DFT results

- Pt4S [P-421c]: HSE06 (remark: doubtful: it includes the strain energy of another functional's geometry) formation energy 0.0 eV per atom
- silver copper selenide (Ag₃CuSe₂) [No. 166]: rVV10+SOC (remark: doubtful: it includes the strain energy of another functional's geometry) formation energy 0.1 eV per atom
- Ti-Rh-Cu compound TiRhCu₄ [No. 216]: HSE06 (remark: doubtful: it includes the strain energy of another functional's geometry) formation energy -0.1 eV per atom
- Cd3ZnTe4 [R3m]: SevenNet-l3i5 (machine-learned potential) formation energy -0.5 eV per atom
- Ta-Cr-Mo compound Ta₅Cr₄Mo [No. 123]: r²SCAN+rVV10 formation energy 0.0 eV per atom
- Zn3S2Se [P-4m2]: MACE-MPA-0 (machine-learned potential) formation energy -0.8 eV per atom
- PtNb2S4Se2 [C2/m]: rev-vdW-DF2 (remark: doubtful: it includes the strain energy of another functional's geometry) formation energy -0.9 eV per atom
- silver aluminum lead oxide (AgAlPbO₄) [No. 82]: PBEsol formation energy -1.3 eV per atom
- MgHgZn2S3Se [Cm]: r2SCAN formation energy -0.9 eV per atom
- titanium niobium carbide (TiNb₃C₄) [No. 25]: LDA (remark: doubtful: it includes the strain energy of another functional's geometry) formation energy -0.3 eV per atom
- barium cadmium bismuth chloride (BaCdBiCl) [No. 129]: SevenNet-l3i5 (machine-learned potential) formation energy -1.3 eV per atom
- Ti-Nb-Al compound Ti₃NbAl₈ [No. 8]: r2SCAN formation energy -0.5 eV per atom
- Zr₅TaSiC₃ [No. 156]: r2SCAN formation energy -0.6 eV per atom
- Fe-Rh-Pt-Ni compound Fe₈Rh₃Pt₂Ni₃ [No. 38]: PBEsol formation energy 0.0 eV per atom
- Pt2PdSe6 [P-31c]: OFR2 (remark: doubtful: it includes the strain energy of another functional's geometry) formation energy -0.4 eV per atom
- francium chromium telluride (FrCrTe₂) [No. 166]: r2SCAN formation energy -0.7 eV per atom
- potassium tantalum bromide (K₂TaBr₆) [No. 225]: r2SCAN formation energy -1.6 eV per atom
- Fe11Si [Cmmm], spins ferromagnetic: r2SCAN (remark: doubtful) formation energy -0.1 eV per atom
- barium calcium scandium oxide (BaCaSc₄O₈) [No. 216]: HSE06 formation energy -3.5 eV per atom
- KAlTe2 [Cccm]: r2SCAN formation energy -0.9 eV per atom
- palladium silver arsenide (Pd₅Ag₂As) [No. 139]: PBEsol formation energy -0.2 eV per atom
- Mn-Fe-Co-Ni compound MnFe₄Co₂Ni [No. 139]: HSE06 (remark: doubtful: it includes the strain energy of another functional's geometry) formation energy -0.1 eV per atom
- MgGeS₃ [No. 62]: MACE-MPA-0 (machine-learned potential) formation energy -0.5 eV per atom
- Ga₇AlN₂Sb₆ [No. 160]: PET-MAD-S 1.6 (machine-learned potential) formation energy 0.0 eV per atom